amorphous HfO2/monolayer WS2 stack, O atom (bonded to 1 H at 0.97 Å and 1 Hf at 1.93 Å with an angle of 124°; 1.4 Å into the amorphous HfO2 from the interface) in a stack
functional: PBEsol ΔSCF on HSE06+D3(BJ) geometries
remark: atoms' shifts narrowly missed their lab check; one small model of the interface
O 1s chemical shift from the average binding energy in the bulk-like region of the amorphous HfO2: 0.03 eV
initial-state (IS) term of the O 1s core-level shift (CLS) with the mean line inside the amorphous HfO2 taken as zero: -0.54 eV
final-state term of ΔEB(O 1s) relative to the mean line inside the a-HfO2: 0.57 eV

amorphous InGaZnO4 (cooled at 3 K/ps), O atom (bonded to 1 In and 2 Ga; 2.89 Å from the defect) at an O vacancy holding one H (charge -1; as H on metal; the missing O was bonded to 1 In, 1 Ga and 2 Zn; nearest metals Ga at 1.2 Å, Ga at 1.7 Å, Ga at 2.8 Å, Zn at 3.0 Å and In at 3.3 Å)
functional: DFT (r2SCAN)
remark: not checked against measurements; a learned potential made the glass; it may ionize in a larger cell; metals trap two of the electrons, and in HSE06 such forms are almost never as stable as charge +1; without the cell's charged background, about 0.2 eV higher per unit of positive charge; with the core hole its sign may differ
ΔEB(O 1s, initial state) with respect to the pristine-film O average: 0.07 eV
O 1s binding energy shift in the initial-state approximation, relative to the same atom without the defect: 0.09 eV

α-quartz silicon dioxide, P_Si-Hf_Si associate, defect charge of +1
functional: DFT (r2SCAN)
O Bader charge (one atom, 3.0 Å from the defect center): -1.62 e
O Bader charge (one atom, 3.1 Å from the defect center): -1.42 e
Si Bader charge (one atom, 3.4 Å from the defect center): 3.23 e
Si Bader charge (one atom, 3.6 Å from the defect center): 3.22 e
Si Bader charge (one atom, 3.8 Å from the defect center): 3.23 e
Si Bader charge (one atom, 4.1 Å from the defect center): 3.22 e

β-Si3N4(0001) with 6.0 OH and 6.0 NH per nm², reaction BuSH → SBu* + H* (by S-H scission, opening one of the surface's Si-N bonds; BuSH = butanethiol), 1.50 nm² cell, gas at 10 Pa
functional: transition-state theory on optB88-vdW//r2SCAN+rVV10
remark: r2SCAN+rVV10 missed its lab check on sticking probabilities; a higher saddle may lie on the way; a lower path may exist; the slab has a lower form; with estimated vibrations
log10 of the rate constant from the adsorbed state in s⁻¹ at 250 °C: -11.7